N₂H₄* → 2 NH₂* on NH-precovered Ru(10-15) (8.9 NH/nm²), 1.35 nm² cell | rev-vdW-DF2 (remark: the layer rearranges into a higher form than its reference, and a lower one may exist) | N-N distance in the transition state (breaking bond) 1.84 Å | magnitude of the transition state's imaginary frequency (rigid slab) 425 cm-1 | net Bader charge on the adsorbate in the transition state -0.13 e | zero-point correction to the forward barrier -0.11 eV